First-principles data

| Crystal | Space group | Case | Theory | Total magnetic moment per atom [μB per atom] |
|---|---|---|---|---|
| triiron boride | I-42m | -3.6% biaxial strain in the (100) plane | HISS | 1.95 |
| MnPdO4 | C2/m | - | vdW-DF2 | 0.50 |